Computed values

Formula; Case; Functional; Remark; Removal energy (at the easiest site found, with any ligands taken from the surface) [eV]
uncovered Ni(100) surface; removal of one surface atom as Ni(g), lateral cell area of 0.96 nm²; rev-vdW-DF2//r2SCAN+rVV10; "not checked against measurements; an upper bound"; 5.43
molybdenum (100) surface, bare before adsorption, with 15.2 × 10¹⁴ Cl atoms/cm² adsorbed; removal of one surface atom as MoCl5(g), lateral cell area of 0.79 nm²; rev-vdW-DF2//r2SCAN+rVV10; "not checked against measurements; a rebuilt layer, which a real surface needn't reach; an upper bound; r2SCAN+rVV10's magnetism here may be an artefact"; 1.35